Simulation summary

SnCdS₂ (C2/m) was studied in hybrid DFT (HSE06), where its calculated E_gap equals 0.4 eV.
Tl2BaSn2Te4 (C2/m) (-1.5% uniaxial strain along [010]) was studied in hybrid DFT (HSE06), where its calculated E_gap equals 0.7 eV.
Within HISS+SOC, Sn₂InTe₃ (C2/m) is found to have a calculated E_gap of 0.0 eV.
Within hybrid DFT (HSE06), ordered MnAl₀.₅In₁.₅ (Fmmm) is found to have a calculated E_gap of 0.0 eV.